Computed values

| compound | space group | theory | saturation magnetic polarisation Js [T] | spin polarization at EF [%] |
|---|---|---|---|---|
| HfTi5Pt6 intermetallic | Cmmm | r2SCAN meta-GGA | 0.010 | 7 |